Simulation summary

formula & space group & theory & result \\
\hline
Ge6SeS5 & Cm & r2SCAN+rVV10 & frequency of the highest optical mode at Γ in the computed cell 335.9 1/cm; alloy formation enthalpy from the R-3m parent compounds GeSe and GeS 1.175 meV/atom \\
KLiCu2Se2 & C2/m & DFT-r2SCAN & frequency of the highest optical mode at Γ in the computed cell 286.0 1/cm \\
LiNi$_2$Ge & Immm, orthorhombic & PET-OMat-S (machine-learned potential) & frequency of the highest optical mode at Γ in the computed cell 459.0 1/cm \\
rock-salt YAs & Fm-3m & PET-OMat-S (machine-learned potential) & frequency of the highest optical mode at Γ in the computed cell 189.4 1/cm \\
LaMnCoGe$_2$ & I-4m2, tetragonal & PET-OMat-S (machine-learned potential) & frequency of the highest optical mode at Γ in the computed cell 269.7 1/cm; alloy formation enthalpy from the I4/mmm parent compounds LaMn$_2$Ge$_2$ and LaCo$_2$Ge$_2$ 4.053 meV/atom \\
LaAlS$_2$ & Pm, monoclinic & PET-OMat-S+D3(BJ) (machine-learned potential) & frequency of the highest optical mode at Γ in the computed cell 397.1 1/cm \\
sodium chloride & - & DFT-PBEsol & frequency of the highest optical mode at Γ in the computed cell 186.3 1/cm \\
KTlS$_2$ & I4/mcm, tetragonal & DFT-r2SCAN & frequency of the highest optical mode at Γ in the computed cell 303.6 1/cm \\
Ca3At4I2 & P-1 & HSE06+D3 & frequency of the highest optical mode at Γ in the computed cell 197.8 1/cm; alloy formation enthalpy from the P-3m1 parent compounds CaAt$_2$ and CaI$_2$ 0.863 meV/atom \\
Ta2Ru6AlZn3 & I4mm & MACE-MPA-0 (machine-learned potential) & frequency of the highest optical mode at Γ in the computed cell 285.9 1/cm; alloy formation enthalpy from the P4/mmm parent compounds TaRu$_3$Al$_2$ and TaRu$_3$Zn$_2$ -0.805 meV/atom \\
Ga$_5$P$_4$Sb & Cm, monoclinic & DFT-r2SCAN & frequency of the highest optical mode at Γ in the computed cell 377.8 1/cm \\
Sb$_2$O$_2$Se & P2$_1$/m, monoclinic & HSE06+D3(BJ) & frequency of the highest optical mode at Γ in the computed cell 644.3 1/cm \\
Mg$_2$NbN$_3$ & Cmcm, orthorhombic & DFT-PBEsol & frequency of the highest optical mode at Γ in the computed cell 797.7 1/cm \\
Ca$_4$Cu$_4$As$_2$BiSb & Imm2, orthorhombic & PET-OMat-S (machine-learned potential) & frequency of the highest optical mode at Γ in the computed cell 237.1 1/cm \\
CsKFeGeTe$_4$ & I222, orthorhombic & DFT-r2SCAN & frequency of the highest optical mode at Γ in the computed cell 248.8 1/cm; largest local magnetic moment (spin contribution) 3.523 μ_B; alloy formation enthalpy from the I-42m parent compounds K$_2$FeGeTe$_4$ and Cs$_2$FeGeTe$_4$ 11.03 meV/atom \\
CaTe & P63/mmc & DFT-PBEsol & frequency of the highest optical mode at Γ in the computed cell 179.3 1/cm \\